DFT results

Calculations on monoclinic RbTaO3 (C2/m) (+3.6% uniaxial strain along [010]) with DFT-PBEsol yield an E_strained − E_unstrained of 8.088 meV/atom and a σ (uniaxial, tension positive) of 4.451 GPa.
With PET-OMat-S+D3(BJ) (machine-learned potential), we obtain for In3P2As (P3m1) a lowest zone-centre optic mode frequency (negative when imaginary) of 39.79 1/cm.
Calculations on SrAl2ZrO6 (R32) with DFT-PBE yield an electron effective mass of 1.69 m₀.
Calculations on orthorhombic BaSrZr2O6 (Amm2, No. 38) (+2% equibiaxial strain in (001), other strain components zero) with DFT-PBEsol yield an electron effective mass of 0.58 m₀.
Calculations on Cu3Au-type Au3Pd with DFT-r2SCAN (remark: doubtful) yield a density of states within about 0.2 eV of the Fermi energy of 0.281 states/eV per atom.
Calculations on triclinic Bi3SbSTe5 (P1, No. 1) (+2.25% [010]/[100] shear strain) with PET-OMat-S+D3(BJ) (machine-learned potential) yield an E_strained − E_unstrained of 0.991 meV/atom and a shear stress of 0.463 GPa.
Calculations on rhombohedral PdNi6 (R-3, No. 148) (+0.75% [1-100]/[0001] shear strain) with MACE-MPA-0 (machine-learned potential) yield an E_strained − E_unstrained of 0.145 meV/atom and a shear stress of 0.534 GPa.
Calculations on orthorhombic monostrontium ruthenate (SrRuO3) (Imma, No. 74) with DFT-PBE yield a density of states within about 0.2 eV of the Fermi energy of 0.414 states/eV per atom, a spin polarisation of the electronic states near the Fermi level of -37.04 % and a largest on-site spin moment of 1.308 Bohr magnetons. Measurements on SrRuO3 (perovskite, Pnma) find an ordered moment of 1.4 μB (for Ru, neutron diffraction).
With HSE06@PBE, we obtain for Ga2AlAs3 (Imm2) (+1.5% biaxial strain in the (001) plane) a calculated smallest direct gap of 1.449 eV.
Calculations on wurtzite aluminum monophosphide (P63mc, No. 186) (-3.6% (11-20) biaxial strain) with DFT-r2SCAN yield an E_strained − E_unstrained of 30.57 meV/atom and a mean biaxial stress (tension positive) of -6.569 GPa.
Calculations on orthorhombic PdAuSn4Sb4 (C222, No. 21) (-1.2% strain applied along the [010] axis) with DFT-PBEsol yield a cell volume per atom of 25 Å3/atom.
Calculations on Hg2Nb2O7 pyrochlore (+1% (001) biaxial strain) with HSE06+D3(BJ)-ATM yield a calculated band gap of 2.0 eV. In the lab, Hg2Nb2O7 (Fd-3m) shows a band gap of 1.8 eV (n-type electrode).
Calculations on hcp Y (P63/mmc) (+0.75% uniaxial strain along [11-20]) with r2SCAN+rVV10 yield a density of states within about 0.2 eV of the Fermi energy of 1.846 states/eV per atom, an average band velocity magnitude at E_F of 2.827 10⁵ m/s, an E_strained − E_unstrained of 0.354 meV/atom and a σ (uniaxial, tension positive) of 0.424 GPa.
Calculations on monoclinic CoNi2B3 (C2/m, No. 12) (P = 6 GPa) with DFT-r2SCAN yield a unit-cell edge length a of 7.205 Å, a length of lattice vector b of 2.878 Å, a c of 8.854 Å, a mass per unit volume of 7.552 g/cm3, an average distance from each atom to its closest neighbor of 1.916 Å and a shortest B–neighbor distance in the first coordination shell of 1.768 Å.
With MS2, we obtain for monoclinic Ga3PAsSb (Cm, No. 8) a cell volume per atom of 23 Å3/atom.
Calculations on a nanosheet of WMoTe4 with DFT-r2SCAN yield an ionization energy of 4.9 eV.
With DFT (LDA), we obtain for tetragonal NaLiAl2Se4 (P4/mmm, No. 123) (remark: doubtful: it includes the strain energy of another functional's geometry) a formation energy from the elements of -0.7 eV per atom.
With EAM (force field), we obtain for 2H-gold (+1.6% (11-20) biaxial strain) an E_strained − E_unstrained of 4.912 meV/atom and a mean biaxial stress (tension positive) of 3.027 GPa.
With DFT-PBE, we obtain for hexagonal Sr2CoIn3 (P63/mmc, No. 194) a cell volume per atom of 26 Å3/atom.
Calculations on triclinic Hf3ZrO8 (P1, No. 1) with SevenNet-l3i5 (machine-learned potential) yield a Voigt–Reuss–Hill shear modulus of 89.85 GPa, a modulus of elasticity (Hill average) of 233.0 GPa, a ν (Hill average) of 0.297, a polycrystalline P-wave velocity of 5.932 km s⁻¹, an isotropic aggregate V_S of 3.190 km s⁻¹ and a Debye temperature from elastic constants of 465.4 K.
Calculations on LiIO3 (P63) (+3% uniaxial strain along [0001]) with PET-OMat-S+D3(BJ) (machine-learned potential) yield an E_strained − E_unstrained of 1.885 meV/atom and a σ (uniaxial, tension positive) of 1.578 GPa.
Calculations on Mg2ZnO3 (P-3m1) (+2% uniaxial strain along [0001]) with HSE06@PBE yield a calculated smallest direct gap of 4.632 eV.
With DFT-PBE, we obtain for cubic tungsten triselenide (WSe3) (Pm-3m, No. 221) an incompressibility of 77 GPa.
With MACE-MPA-0 (machine-learned potential), we obtain for HfZrTi2O8 (I-4) a cell volume per atom of 11 Å3/atom.
Calculations on L12 scandium trialuminide (Pm-3m, No. 221) (P = 12 GPa) with DFT-PBEsol yield a cell volume per atom of 15 Å3/atom.
With PBE+D3(BJ), we obtain for trigonal TaMoSSe3 (P3m1, No. 156) (+2% (0001) biaxial strain) a unit-cell edge length a of 3.388 Å, a c of 12.40 Å, a mass per unit volume of 7.358 g/cm3, an average distance from each atom to its closest neighbor of 2.532 Å, a shortest Ta–neighbor distance in the first coordination shell of 2.472 Å and a d_max from Ta to its first coordination shell of 2.602 Å.
Calculations on trigonal SiGe (P3m1, No. 156) with Tersoff (force field) yield an incompressibility of 86 GPa.
With DFT (LDA), we obtain for cubic AlInSb2 (F-43m, No. 216) a mass per unit volume of 5.218 g/cm3, an average distance from each atom to its closest neighbor of 2.682 Å and a unit-cell edge length a of 12.52 Å.
With MACE-MPA-0 (machine-learned potential), we obtain for CoCu5 (P4/mmm) a formation energy from the elements of 0.1 eV per atom.
With WC, we obtain for cubic cupric sulfate (CuSO4) (F-43m, No. 216) a calculated band gap of 0.0 eV.
Calculations on a sheet of MoSe2 (-0.5% biaxial strain in its plane) with DFT-PBE yield an ionization energy of 5.3 eV.
Calculations on trigonal discandium carbide (Sc2C) (P-3m1, No. 164) with DFT-PBE yield a mass per unit volume of 3.132 g/cm3, an average distance from each atom to its closest neighbor of 2.277 Å, a unit-cell edge length a of 3.320 Å, a c of 5.661 Å and a mean distance between the scandium site and the 3 closest atoms of 2.277 Å.